First-principles data

According to r²SCAN+U, Sr2CoTcO6 (P-1) has a mass density of 5.82 g/cc, an E_compound − E_competing phases of -26 meV/atom and a D(EF) of 0.22 per eV per atom.
According to r²SCAN, KCr3SiO8 (Cm) has a mass density of 4.35 g/cc, an E_compound − E_competing phases of 56 meV/atom and a cohesion energy of 5.39 eV/atom.
According to r²SCAN, IrSiP3H4 (Cm) has a mass density of 4.85 g/cc and a cohesion energy of 3.77 eV/atom.
At the r²SCAN+rVV10 level, MgPtO3 (R-3) shows a mass density of 8.33 g/cc, an E_compound − E_competing phases of 17 meV/atom and a cohesion energy of 4.91 eV/atom.
According to r²SCAN, EuMnSbH (P4/nmm) has a mass density of 6.81 g/cc, an E_compound − E_competing phases of -64 meV/atom, a cohesion energy of 3.32 eV/atom and a D(EF) of 0.23 per eV per atom.
According to r²SCAN, Sr3Os2Tc2O12 (P-4) has a mass density of 7.17 g/cc, an E_compound − E_competing phases of 31 meV/atom and a cohesion energy of 5.64 eV/atom.
According to r²SCAN, Pb2CoTaO6 (I4mm) has a mass density of 9.09 g/cc and a cohesion energy of 5.43 eV/atom.
At the GGA-PBE level, ZrGa2 (Cmmm) shows a mass density of 7.07 g/cc, an E_compound − E_competing phases of -8 meV/atom, a cohesion energy of 4.38 eV/atom and a D(EF) of 0.34 per eV per atom.